Compound & Space group & Functional & Theoretical onset–gap separation (E_onset − E_gap) [eV] & Direct optical absorption onset E_onset at 10 μm⁻¹ [eV] & 589 nm absorption coefficient due to k-conserving transitions [per μm] & Theoretical maximum power conversion efficiency of a 0.5 μm thick solar cell from direct absorption [%] \\
\hline
triclinic Al₂HgTeSe₃ & P1 & r2SCAN+rVV10 shifted to the HSE06 gap & 0.14 & 2.98 & 0.00 & 15.8 \\